Simulation summary

* C (Fd-3m), Y on C's site, in its lowest form at each charge: HSE06 ΔE^f (q = 0, hydrostatic, ΔV/V0 = -1.5%) 746 meV, ΔE^f (q = 0, hydrostatic, ΔV/V0 = +1.5%) -732 meV, ΔEf at -2% biaxial strain in the (001) plane, lowest-energy defect orientation, q = 0 1684 meV, ΔEf at +2% biaxial strain in the (001) plane, lowest-energy defect orientation, q = 0 -1786 meV, change in defect formation energy at -1% strain under uniaxial stress along [110] for charge state 0, most favorable orientation 265 meV, change in defect formation energy at +1% strain under uniaxial stress along [110] for charge state 0, most favorable orientation -594 meV
* NiSi₂ (#225), Si_Ni center: PBEsol (remark: not checked against measurements) hydrostatic strain-induced shift in formation energy at ΔV/V = -1.5% 137 meV, hydrostatic strain-induced shift in formation energy at ΔV/V = +1.5% -134 meV, ΔEf at -2% biaxial strain in the (001) plane 273 meV, ΔEf at +2% biaxial strain in the (001) plane 46 meV, change in defect formation energy at -1% strain under uniaxial stress along [100] 32 meV, change in defect formation energy at +1% strain under uniaxial stress along [100] 2 meV
* 4H-SiC (P63mc), F on C's site next to P on C's site, in its lowest form at each charge: HSE06 (remark: not checked against measurements) change in defect formation energy at -1.5% volumetric strain under hydrostatic deformation, charge state +2, Fermi level at the VBM 327 meV, change in defect formation energy at +1.5% volumetric strain under hydrostatic deformation, charge state +2, Fermi level at the VBM -321 meV, E_form(ε_biax = -2%) − E_form(ε_biax = 0), (001) plane, q = +2, EF = EV 790 meV, E_form(ε_biax = +2%) − E_form(ε_biax = 0), (001) plane, q = +2, EF = EV -517 meV, change in defect formation energy at -1% strain under uniaxial stress along [100] for charge state +2, most favorable orientation, Fermi level at the VBM 105 meV, change in defect formation energy at +1% strain under uniaxial stress along [100] for charge state +2, most favorable orientation, Fermi level at the VBM -155 meV
* β-Si3N4 (P63/m), interstitial Si, in its lowest form at each charge: HSE06 (remark: the supercell may bias an open shell's anisotropy; not checked against measurements) change in defect formation energy at -1.5% volumetric strain under hydrostatic deformation, charge state +1, Fermi level at the VBM 103 meV, change in defect formation energy at +1.5% volumetric strain under hydrostatic deformation, charge state +1, Fermi level at the VBM -100 meV, E_form(ε_biax = -2%) − E_form(ε_biax = 0), (001) plane, q = +1, EF = EV 421 meV, E_form(ε_biax = +2%) − E_form(ε_biax = 0), (001) plane, q = +1, EF = EV -364 meV, change in defect formation energy at -1% strain under uniaxial stress along [100] for charge state +1, most favorable orientation, Fermi level at the VBM 59 meV, change in defect formation energy at +1% strain under uniaxial stress along [100] for charge state +1, most favorable orientation, Fermi level at the VBM -54 meV
* rock-salt MgO, Hf_Mg center, ground-state structure at each charge state q: HSE06 (remark: the supercell may bias an open shell's anisotropy; not checked against measurements) change in defect formation energy at -1.5% volumetric strain under hydrostatic deformation, charge state +1, Fermi level at the VBM 137 meV, change in defect formation energy at +1.5% volumetric strain under hydrostatic deformation, charge state +1, Fermi level at the VBM -130 meV, change in defect formation energy at -2% biaxial strain in the (001) plane, most favorable orientation, charge state +1, Fermi level at the VBM 296 meV, change in defect formation energy at +2% biaxial strain in the (001) plane, most favorable orientation, charge state +1, Fermi level at the VBM -248 meV, change in defect formation energy at -1% strain under uniaxial stress along [110] for charge state +1, most favorable orientation, Fermi level at the VBM 84 meV, change in defect formation energy at +1% strain under uniaxial stress along [110] for charge state +1, most favorable orientation, Fermi level at the VBM -32 meV
* α-Al, W_Al center: PBEsol (remark: this method missed its lab check) hydrostatic strain-induced shift in formation energy at ΔV/V = -1.5% -38 meV, hydrostatic strain-induced shift in formation energy at ΔV/V = +1.5% 41 meV, ΔEf at -2% biaxial strain in the (111) plane -62 meV, ΔEf at +2% biaxial strain in the (111) plane 68 meV, change in defect formation energy at -1% strain under uniaxial stress along [100] -7 meV, change in defect formation energy at +1% strain under uniaxial stress along [100] 10 meV
* monoclinic HfO₂ (#14), Hᵢ-N_O pair, ground-state structure at each charge state q: HSE06 (remark: not checked against measurements) change in defect formation energy at -1.5% volumetric strain under hydrostatic deformation, charge state +2, Fermi level at the VBM 52 meV, change in defect formation energy at +1.5% volumetric strain under hydrostatic deformation, charge state +2, Fermi level at the VBM -73 meV, E_form(ε_biax = -2%) − E_form(ε_biax = 0), (001) plane, q = +2, EF = EV -21 meV, E_form(ε_biax = +2%) − E_form(ε_biax = 0), (001) plane, q = +2, EF = EV -97 meV, change in defect formation energy at -1% strain under uniaxial stress along [100], charge state +2, Fermi level at the VBM -26 meV, change in defect formation energy at +1% strain under uniaxial stress along [100], charge state +2, Fermi level at the VBM 25 meV
* β-Ga2O3 (C2/m), Ni on Ga's site, in its lowest form at each charge: HSE06 (remark: the supercell may bias an open shell's anisotropy; not checked against measurements) ΔE^f (q = 0, hydrostatic, ΔV/V0 = -1.5%) -44 meV, ΔE^f (q = 0, hydrostatic, ΔV/V0 = +1.5%) 41 meV, E_form(ε_biax = -2%) − E_form(ε_biax = 0), (001) plane, q = 0 -100 meV, E_form(ε_biax = +2%) − E_form(ε_biax = 0), (001) plane, q = 0 83 meV, ΔEf (q = 0) at -1% strain under uniaxial stress along [100] -36 meV, ΔEf (q = 0) at +1% strain under uniaxial stress along [100] 31 meV